Compound, Symmetry, Method, Volume per atom [A^3/atom]
NaZnGe, P4/nmm, r2SCAN, 20.1
HfTiSiN₄, P4₁22, r2SCAN, 10.7
AlIr₂O₆, Pbcn, r2SCAN, 10.0
Zr₂B₂Cl, P6₃/mmc, r2SCAN, 13.7
LiGdAg₃Ir₃(SO₄)₈, P1̄, r2SCAN, 12.6
Ti₆O₇, R3̄, r2SCAN, 10.0
Ca₂Zn₂As₂S, R3̄m, r²SCAN+rVV10, 21.2
CoRhGe2, P21, r2SCAN, 13.5